Calculated properties

We ran HSE06 hybrid DFT on the (10-10) surface of Sc2Rh3Ga in P-3m1 (3.8 Å film) and found that its density of states within about 0.2 eV of the Fermi energy is 0.299 states/eV per atom.